Simulation summary

aqueous [Sb(C3H2O4)(OH)(H2O)], seesaw, singlet, ligand bound by 2 carboxyl O; ligand, in any protonation state: malonate
functional: ωB97M-V/SMD//B3LYP-D4 with no outer waters
IAO charge on Sb: 1.69 e
intrinsic atomic orbital charge on the malonate ligand: -1.32 e
OH2 ligand group charge from intrinsic atomic orbital analysis: 0.14 e
net charge of the coordinated OH group in the intrinsic atomic orbital basis: -0.51 e
q<sub>IAO</sub>(most positive H): 0.433 e

aqueous [SbF2(OH)2]⁻, seesaw, singlet
functional: ωB97M-V/SMD//B3LYP-D4 with no outer waters
IAO charge on Sb: 1.64 e
mean q<sub>IAO</sub> per F ligand: -0.74 e
average IAO charge per hydroxide ligand: -0.57 e
q<sub>IAO</sub>(most positive H): 0.385 e

aqueous [SbF4(H2O)]⁻, distorted square pyramidal, singlet
functional: ωB97M-V/SMD//B3LYP-D4 with no outer waters
IAO charge on Sb: 1.75 e
mean q<sub>IAO</sub> per F ligand: -0.71 e
OH2 ligand group charge from intrinsic atomic orbital analysis: 0.07 e
q<sub>IAO</sub>(most positive H): 0.419 e